Calculated properties

* NdNi3C (Pm-3m): GGA-PBEsol N(E) within ~0.2 eV of E_F 1.875 states/eV per atom, spin polarisation near the Fermi level 65.18 %, maximum spin magnetic moment on a single atom 2.896 Bohr magnetons
* Cu3Au-type ScPt3: GGA-PBE N(E) within ~0.2 eV of E_F 0.662 states/eV per atom, Fermi-surface average of v_F 3.989 10⁵ m/s
* Co2Ni2Cu (R3m), +1.5% biaxial strain in the (0001) plane, other dimensions held: GGA-PBEsol N(E) within ~0.2 eV of E_F 1.084 states/eV per atom, spin polarisation near the Fermi level -69.17 %, maximum spin magnetic moment on a single atom 1.608 Bohr magnetons
* ruthenium cobalt nickel silicide RuCoNiSi6 (Imm2): PW91 N(E) within ~0.2 eV of E_F 0.350 states/eV per atom
* barium zirconium ruthenium oxide Ba2ZrRuO6 (P4/mmm): GGA-PBE N(E) within ~0.2 eV of E_F 0.274 states/eV per atom, spin polarisation near the Fermi level -44.65 %
* MnGa2GeO6 (P-6m2): GGA-PBE N(E) within ~0.2 eV of E_F 0.126 states/eV per atom, spin polarisation near the Fermi level 19.79 %, maximum spin magnetic moment on a single atom 3.373 Bohr magnetons
* L12 Ag3Au (Pm-3m): revPBE N(E) within ~0.2 eV of E_F 0.285 states/eV per atom, Fermi-surface average of v_F 10.24 10⁵ m/s
* MoOS (P4/nmm): LDA N(E) within ~0.2 eV of E_F 0.562 states/eV per atom